Computed values

trigonal InPbGaF₆ [P312, trigonal] by GGA-PBEsol => energy of formation -2.26 eV per atom
monoclinic ScAuV₂O₇ [C2, monoclinic] by WC (remark: doubtful: it includes the strain energy of another functional's geometry) => energy of formation -2.23 eV per atom
hexagonal Sc₃CoPb₃Ge₂ [P-62m, hexagonal] by GGA-PBEsol => energy of formation -0.27 eV per atom
Hf3SSe3Te2 [P3m1] by TM (remark: doubtful: it includes the strain energy of another functional's geometry) => energy of formation -1.24 eV per atom